Simulation summary

crystal & symmetry & method & result \\
\hline
Ac1 Np1 O6 Sc1 & P-31c & r2SCAN shifted to the HSE06 gap & direct-transition absorption onset at α = 1 × 10⁴ cm⁻¹ 3.92 eV; calculated absorption onset relative to the band gap 0.06 eV; direct-transition absorption onset at α = 10 × 10⁴ cm⁻¹ 4.87 eV; optical absorption coefficient for vertical transitions at a wavelength of 589 nm 0.00 per μm; theoretical maximum power conversion efficiency of a 0.5 μm thick solar cell from direct absorption 0.1 % \\
Ge7 Si9 & P1 & r2SCAN shifted to the HSE06 gap & calculated absorption onset relative to the band gap 1.18 eV; direct-transition absorption onset at α = 10 × 10⁴ cm⁻¹ 2.74 eV; optical absorption coefficient for vertical transitions at a wavelength of 589 nm 0.30 per μm; theoretical maximum power conversion efficiency of a 0.5 μm thick solar cell from direct absorption 7.9 % \\
Hf1 Ir2 La1 Ti1 & I-4m2 & r2SCAN meta-GGA & shortest Hf–Ir distance 2.62 Å; shortest Ti–Ir distance 2.62 Å; shortest La–Ir distance 3.38 Å \\
C2 N4 Sr1 Zn1 & Cmcm & r2SCAN meta-GGA & electron effective mass along the a axis 0.65 m_e; electron effective mass me* along the c direction 0.85 m_e; effective mass of electrons along the crystallographic b axis 3.6 m_e \\